{"formula": "hydroxylated (0001) surface of α-Al2O3 at a bridging OH coverage of 15.3 nm⁻²", "case": "band of the bend of OH bonded to two Al (mixed with the bend of OH bonded to two Al and Mo; the highest in wavenumber of 7 such; one mode per cell) at the reacting site before the step O-H* + (O)2MoF4* → (O)3MoF3* + HF (earlier: MoF6 binds at O-H and loses F as HF, then the grafted group loses F as HF to another O-H), 1.4 nm² cell", "xc": "rev-vdW-DF2", "remark": "not checked against measurements", "IR intensity per cell from the dynamic dipole normal to the surface [km/mol]": 0.7}
{"formula": "N_O defect near the Al2SiO5-on-GaN(0001) interface", "case": "0.8 Å into the amorphous Al2SiO5 from interface 1, the Ga face, (0001), of GaN against Al2SiO5, at a site bonded to 2 Al + 1 Ga", "xc": "hybrid DFT (HSE06)", "remark": "one site in one model; this method missed its lab check", "(0/-1) charge transition level above the VBM of GaN [eV]": 2.15, "conduction band minimum of GaN minus the (0/-1) charge transition level [eV]": 1.06, "0/-1 trap level above the valence band edge of amorphous Al2SiO5 [eV]": 2.94, "EC − Et (0/-1, a-Al2SiO5) [eV]": 2.77}